DFT results

| formula | symmetry | case | method | remark | result |
|---|---|---|---|---|---|
| tetragonal Ag$_{3}$Hg$_{2}$In$_{3}$Te$_{8}$ | P$\bar{4}$ | - | r2SCAN+rVV10 | - | √⟨u²⟩ per Cartesian component for Ag at 298 K 0.188 angstrom; √⟨u²⟩ per Cartesian component for Hg at 298 K 0.200 angstrom; √⟨u²⟩ per Cartesian component for In at 298 K 0.138 angstrom; √⟨u²⟩ per Cartesian component for Te at 298 K 0.142 angstrom |
| cubic YB$_{6}$ | Pm$\bar{3}$m | - | r2SCAN | - | shortest B–B distance 1.63 angstrom; minimum Y–B interatomic distance 3.00 angstrom |
| Gd3Y13O24 | C2 | at 600 K | r2SCAN | - | a-axis lattice thermal conductivity of a single 100 nm grain 3.3 W/(m·K); κ$_{L}$ along b in a single 100 nm grain 3.2 W/(m·K); lattice thermal conductivity along the c axis within a single 100 nm grain 3.3 W/(m·K) |
| orthorhombic InTiF$_{5}$ | Immm | - | r2SCAN+U | has imaginary modes | high-frequency dielectric constant 2.90; optical index n 1.70; optical birefringence 0.094; sub-bandgap reflectance 0.068; electronic contribution to the polarizability 12.4 Å³ per formula unit; highest polar longitudinal optical phonon frequency 734 cm-1 |
| CaB2C6 | Fmm2 | - | r2SCAN | - | energy above the convex hull 42 meV atom⁻¹; cohesive energy E$_{c}$ 6.89 eV per atom; density 2.17 g/cm^3 |
| LaMgCuP2 | P3m1 | - | r2SCAN | - | specific heat at constant volume at 298 K 0.395 kJ/(kg K) |
| tetragonal Ba$_{3}$Er$_{2}$O$_{5}$Cl$_{2}$ | I4/mmm | - | r2SCAN | has imaginary modes; without LO-TO splitting | highest Γ-point phonon frequency 703 cm-1 |
| trigonal BaSr$_{2}$As$_{2}$ | P$\bar{3}$m1 | 300 K | r2SCAN+rVV10 | - | a-axis lattice thermal conductivity of a single 100 nm grain 1.6 W/(m·K); κ$_{L}$ along b in a single 100 nm grain 1.6 W/(m·K); lattice thermal conductivity along the c axis within a single 100 nm grain 1.7 W/(m·K) |
| rhombohedral ordered Ga$_{0.5}$Al$_{0.5}$P | R3m | Ga(2p3/2) photoemission peak | HSE06 | - | binding energy E$_{B}$ (E$_{VBM}$ = 0) 1113.27 eV |
| hexagonal Y$_{3}$Ir$_{2}$AuIn$_{3}$ | P$\bar{6}$2m | - | PBEsol + spin-orbit coupling | - | bulk resistivity at room temperature 53.0 μΩ·cm |
| rhombohedral AgRhS$_{2}$ | R$\bar{3}$m | - | r2SCAN + spin-orbit coupling | The undoped crystal's own electrons and holes change the coefficient by 10 μV/K or more up to 10¹⁸ per cm³ at 600 K and up to 10¹⁹ at 900 K, and the second set's often at heavier doping and lower temperature too. Those values, of which some even have their sign reversed, hang on the gap, and on giving electrons and holes the same relaxation time. r2SCAN usually makes a gap too narrow. HSE06 gives these bands a gap of 1.64 eV | electrical conductivity per relaxation time σ/τ of the undoped material at 600 K 0.0045 ×10¹⁸ per Ω m s; electrical conductivity per relaxation time σ/τ of the undoped material at 900 K 0.15 ×10¹⁸ per Ω m s |
| Na2CoGeO4 | Pmn21 | at 300 K | r2SCAN+U | - | frequency at 50% cumulative lattice thermal conductivity 59 cm-1; frequency at 90% cumulative lattice thermal conductivity 158 cm-1 |
| rhombohedral SrGa$_{2}$SnO$_{6}$ | R$\bar{3}$ | - | r2SCAN | - | √⟨u²⟩ per Cartesian component for Sr at 0 K 0.042 angstrom; √⟨u²⟩ per Cartesian component for Ga at 0 K 0.037 angstrom; √⟨u²⟩ per Cartesian component for Sn at 0 K 0.031 angstrom; √⟨u²⟩ per Cartesian component for O at 0 K 0.053 angstrom |
| Ba8Zr3Sb4O24 | I4/mmm | - | r2SCAN | - | √⟨u²⟩ per Cartesian component for Ba at 298 K 0.079 angstrom; √⟨u²⟩ per Cartesian component for Zr at 298 K 0.055 angstrom; √⟨u²⟩ per Cartesian component for Sb at 298 K 0.052 angstrom; √⟨u²⟩ per Cartesian component for O at 298 K 0.087 angstrom |
| YbAuBi | P63mc | - | r2SCAN + spin-orbit coupling | The undoped crystal's own electrons and holes change the coefficient by 10 μV/K or more up to 10²¹ per cm³ at 300 K, up to 10²¹ at 600 K and up to 10²¹ at 900 K, and the second set's often at heavier doping and lower temperature too. Those values, of which some even have their sign reversed, hang on the overlap, and on giving electrons and holes the same relaxation time. r2SCAN can close a real gap | intrinsic carrier density at 300 K 4.8e+20 cm^-3; intrinsic carrier density at 600 K 1.2e+21 cm^-3; intrinsic carrier density at 900 K 2.2e+21 cm^-3 |
| Ca2VO4 | I-42d | - | r2SCAN+U | without LO-TO splitting | highest Γ-point phonon frequency 743 cm-1 |
| monoclinic Rb$_{2}$Mo$_{3}$O$_{10}$ | C2/c | - | r2SCAN | without LO-TO splitting | highest Γ-point phonon frequency 985 cm-1 |
| monoclinic Gd$_{2}$Cl$_{3}$ | C2/m | 600 K | r2SCAN+rVV10 | - | median speed of heat-carrying phonons along the lowest-κ direction 1.1 km s⁻¹; median τ$_{ph}$ (heat carriers, lowest-κ direction) 10 ps |
| tetragonal Y$_{2}$VO$_{4}$(PO$_{4}$) | I$\bar{4}$m2 | - | r2SCAN | signs depend on the cell's orientation | ionic part of the EO coefficient r$_{13}$ -0.61 pm/V; ionic part of the EO coefficient r$_{51}$ -0.24 pm/V |
| Sr6Se5S | C2/m | at 300 K | r2SCAN+rVV10 | - | median mean free path (MFP) of heat-conducting phonons 41 nm; median v$_{g}$ (heat carriers) 2.2 km s⁻¹; median phonon scattering time for heat-carrying modes 18 ps |
| ZnIn2O4 | Pnma | at 600 K | r2SCAN | - | frequency at 50% cumulative lattice thermal conductivity for 100 nm grains 71 cm-1; frequency at 90% cumulative lattice thermal conductivity for 100 nm grains 199 cm-1 |
| rhombohedral Th$_{3}$N$_{4}$ | R$\bar{3}$m | electrons in the conduction band | HSE06 + spin-orbit coupling | - | absolute Seebeck coefficient S(T = 600 K) at doping level N = 1e+18 cm⁻³ -701 uV/K; absolute Seebeck coefficient S(T = 600 K) at doping level N = 1e+19 cm⁻³ -503 uV/K; absolute Seebeck coefficient S(T = 600 K) at doping level N = 1e+20 cm⁻³ -306 uV/K; absolute Seebeck coefficient S(T = 600 K) at doping level N = 1e+21 cm⁻³ -125 uV/K |
| cubic Zr$_{4}$Ir$_{2}$N | Fd$\bar{3}$m | - | r2SCAN | has imaginary modes; without LO-TO splitting | highest Γ-point phonon frequency 475 cm-1 |
| monoclinic CaMg$_{5}$Se$_{6}$ | C2/m | 300 K | r2SCAN | - | 100 × F$_{cubic}$/F$_{harmonic}$ at classical thermal displacements 20; four-phonon percentage of the total scattering rate of heat-carrying phonons 12 |